Simulation summary

Within r2SCAN+U fit to orders, SrCo2O4 [Ama2] (transition: Néel) is found to have a Weiss constant from a fit to ordered spin states of -1124 K, a spin-wave bandwidth (total-energy mapping method) of 134 meV and a spin-wave speed c from a spin model fitted to the energies of magnetic orderings of 39.0 km s⁻¹.

Within r2SCAN+rVV10 fit to orders, tetragonal K2Mn4As3F [I-4m2] (transition: Curie) is found to have a Weiss constant from a fit to ordered spin states of -2015 K.

cubic perovskite thallium manganese chloride [Pm-3m] (transition: Néel) was studied in r2SCAN+U+rVV10 fit to orders, where its Weiss constant from a fit to ordered spin states equals -215 K, its spin-wave bandwidth (total-energy mapping method) equals 18 meV and its spin-wave speed c from a spin model fitted to the energies of magnetic orderings equals 7.8 km s⁻¹. Experimentally, TlMnCl3 (Pm-3m) has a Curie-Weiss temperature of -231 K (powder, fit above 160 K).

rhombohedral Mn3TiO6 [R3] (transition: Curie) was studied in r2SCAN+U fit to orders, where its Weiss constant from a fit to ordered spin states equals -37 K.

Within r2SCAN+U fit to orders, monoclinic KCo2F7 [C2/m] (transition: Néel) is found to have a Weiss constant from a fit to ordered spin states of -276 K.

antifluorite potassium hexabromorhenate(IV) (transition: Néel) was studied in r2SCAN+rVV10 fit to orders, where its Weiss constant from a fit to ordered spin states equals -125 K, its spin-wave bandwidth (total-energy mapping method) equals 14 meV and its spin-wave speed c from a spin model fitted to the energies of magnetic orderings equals 11.2 km s⁻¹. In experiments on it, the Curie-Weiss temperature is -80 K.

LiFeF4 [Cmmm] (transition: Néel) was studied in r2SCAN+U fit to orders, where its Weiss constant from a fit to ordered spin states equals -27 K.

Within r2SCAN fit to orders, rhombohedral Gd4O5F2 [R-3m] (transition: Néel) is found to have a Weiss constant from a fit to ordered spin states of -20 K.

Within r2SCAN fit to orders, hematite (iron sesquioxide) (transition: Néel) is found to have a Weiss constant from a fit to ordered spin states of -1798 K, a spin-wave bandwidth (total-energy mapping method) of 163 meV and a spin-wave speed c from a spin model fitted to the energies of magnetic orderings of 51.7 km s⁻¹. When Fe2O3 (R-3c) is measured, the Curie-Weiss temperature is -2940 K (hematite).

Within r2SCAN+U fit to orders, monoclinic NiMo2O7 [C2] (transition: Néel) is found to have a Weiss constant from a fit to ordered spin states of -7 K, a spin-wave bandwidth (total-energy mapping method) of 4 meV and a spin-wave speed c from a spin model fitted to the energies of magnetic orderings of 2.0 km s⁻¹.

guyanaite (chromium oxide hydroxide) [Pmn21] (transition: Néel) was studied in r2SCAN+U fit to orders, where its Weiss constant from a fit to ordered spin states equals 8 K. Experiment gives CrO(OH) (R-3m) a Curie-Weiss temperature of -279.6 K.

cubic magnesium thiochromite (MgCr2S4) [Fd-3m] (transition: Curie) was studied in r2SCAN+rVV10 fit to orders, where its Weiss constant from a fit to ordered spin states equals 187 K, its spin-wave bandwidth (total-energy mapping method) equals 53 meV and its spin-wave stiffness D from energy mapping equals 26 meV Å².

monoclinic K2Mn3S4 [P2/c] (transition: Néel) was studied in r2SCAN+rVV10 fit to orders, where its Weiss constant from a fit to ordered spin states equals -2128 K.

Within r2SCAN+U fit to orders, MnF [I4/mmm] (transition: Néel) is found to have a Weiss constant from a fit to ordered spin states of -489 K, a spin-wave bandwidth (total-energy mapping method) of 62 meV and a spin-wave speed c from a spin model fitted to the energies of magnetic orderings of 11.8 km s⁻¹.

tetragonal LiMnAs [P4/nmm] (transition: Néel) was studied in r2SCAN+rVV10 fit to orders, where its Weiss constant from a fit to ordered spin states equals -2135 K.

Within r2SCAN fit to orders, trigonal Li3Cr3V2S8 [P-3m1] (transition: Curie) is found to have a Weiss constant from a fit to ordered spin states of -293 K.